First-principles data

orthorhombic TiSi2 [#63], iodine diffusing interstitially, stable configuration: substitutional I on the Si sublattice plus the ejected Si atom by RPBE on rescaled r2SCAN geometries (remark: not checked against measurements; the lowest interstitial has a host atom off its site, which may take a high barrier to reach; the small cell strains the interstitial, raising its energy; the small cell strains the saddle, raising its energy; a lower path may have been missed; reaching this path from the most stable site may cost more) -> diffusion barrier in the (010) plane without zero-point correction 2.11 eV, diffusion barrier in the (010) plane with r2SCAN zero-point correction 2.10 eV